First-principles data

K4IClBr2 [I-4, #82], +2.25% biaxial strain in the (001) plane, other dimensions held | DFT-HSE06 | theoretical band gap: 4.9 eV
L12 VRh3, +0.75% uniaxial strain along [111] | HSE12 | theoretical band gap: 0.0 eV
CaIrRuGe2 [I-4m2, #119], on the lattice of CaCoRuGe2 | DFT-HSE06 | theoretical band gap: 0.0 eV
KCdSbBr3Cl3 [P1, #1] | RS-DDH | theoretical band gap: 4.9 eV
B2CSe [I-42d, #122] | DFT-PBEsol | theoretical band gap: 0.6 eV
Sc2PbS4 [R-3m, #166] | HSE06+D3(BJ) | theoretical band gap: 0.0 eV
K2SbO3F [I4mm] | DFT-HSE06 (remark: doubtful) | theoretical band gap: 2.8 eV
Cu3In3SiSe8 [P-4, #81], on the lattice of Cu3Ga3SiSe8 | RS-DDH | theoretical band gap: 1.5 eV